Computed values

HSE06 on r²SCAN geometries predicts that InAs:Hg (F-43m, [Hg] = 1.1×10²¹ cm⁻³, 6.25% of the In sublattice) (periodic array of neutral dopants, at the undoped r2SCAN+rVV10 lattice, no spin-orbit coupling) (remark: not checked against measurements) has a number of free holes per dopant of 1 and a computed band gap of the undoped host of 0.377 eV.
DFT (r2SCAN) predicts that phosphorus-doped CdTe (F-43m) with a dopant concentration of 9.0×10²⁰ atoms/cm³ (6.25% of the tellurium replaced) (periodic array of neutral dopants, at the undoped r2SCAN+rVV10 lattice, no spin-orbit coupling) (remark: not checked against measurements) has a number of free holes per dopant of 1.
DFT (r2SCAN) predicts that mercury-doped InSb (F-43m) with a dopant concentration of 4.5×10²⁰ atoms/cm³ (3.12% of the indium replaced) (periodic array of neutral dopants, at the undoped r2SCAN+rVV10 lattice, no spin-orbit coupling) (remark: not checked against measurements) has a number of free holes per dopant of 1.
DFT (r2SCAN) predicts that silicon-doped GaSb (F-43m) with a dopant concentration of 5.5×10²⁰ atoms/cm³ (3.12% of the antimony replaced) (periodic array of neutral dopants, at the undoped r2SCAN+rVV10 lattice, no spin-orbit coupling) (remark: not checked against measurements) has a number of free holes per dopant of 1.
HSE06 on r²SCAN geometries gives magnesium-doped AlSb (F-43m) with a dopant concentration of 5.4×10²⁰ atoms/cm³ (3.12% of the aluminum replaced) (periodic array of neutral dopants, at the undoped r2SCAN+rVV10 lattice, no spin-orbit coupling) (remark: not checked against measurements) a number of free holes per dopant of 1 and a computed band gap of the undoped host of 1.739 eV.